crystal	space group	method	frequency of the lowest Γ-point optical mode (negative values denote imaginary frequencies) [cm⁻¹]
ordered WGe₀.₅Si₀.₅O₄	C2/m	PET-MAD-S 1.6 (machine-learned potential)	-426.9